With HSE06 ΔSCF on r2SCAN+rVV10 geometries, we obtain for a surface O atom (bonded to H and Si, and to Al of the adsorbate; donating an H bond to O; 0.1 Å below the adsorbate-free surface's top heavy atom) beside the adsorbed product of the step Al-O-H* + Hf(NMe2)4 → Al-O-Hf(NMe2)3* + HNMe2 (earlier: AlMe3 monomer binds at O-H and loses Me as CH4, then H2O replaces the grafted group's Me with OH, releasing CH4 (twice)) on α-cristobalite SiO2(101) slab with single (Q3) silanols at a coverage of 4.9 nm⁻² (0.61 nm⁻² coverage) (remark: its lab check passed, but had no case like this; the product may have lower forms) an O 1s binding energy (referenced to the vacuum level of the adsorbate-free surface, calibrated to one measured line) of 539.97 eV and an EB(O 1s) − EB(substrate O 1s) of 2.02 eV.